{"formula": "SrCdF4", "sg": "Cmc21", "xc": "SevenNet-l3i5 (machine-learned potential)", "energy of formation [eV per atom]": -3.05}
{"formula": "In5C3N", "sg": "P63mc", "xc": "WC", "remark": "doubtful: it includes the strain energy of another functional's geometry", "energy of formation [eV per atom]": 0.77}
{"formula": "LaCo2SnSi", "sg": "I4mm", "xc": "GGA-PBEsol", "energy of formation [eV per atom]": -0.56}
{"formula": "YAgNiGe2", "sg": "I-4m2", "xc": "GGA-PBEsol", "energy of formation [eV per atom]": -0.52}
{"formula": "Hf2TaVC4", "sg": "Cmmm", "xc": "r²SCAN", "energy of formation [eV per atom]": -0.82}
{"formula": "SmIrPt", "sg": "Imma", "xc": "r²SCAN", "energy of formation [eV per atom]": -0.88}
{"formula": "ZnAlSbTe", "sg": "R3m", "xc": "LDA", "energy of formation [eV per atom]": -0.20}
{"formula": "YHf2N3", "sg": "P-3m1", "xc": "r²SCAN+D3(BJ)-ATM", "energy of formation [eV per atom]": -2.01}